First-principles data

| crystal | system | functional | remark | solute segregation energy, referenced to a substitutional site in bulk RhAl (negative values favour segregation) [eV] |
|---|---|---|---|---|
| Ni substituting for Al at the Σ3 (112)[1-10] symmetric tilt grain boundary in CsCl-type RhAl | substituting for Al 1.3 Å from the boundary plane, one solute atom per 0.87 nm² | r²SCAN | not checked against measurements | -0.25 |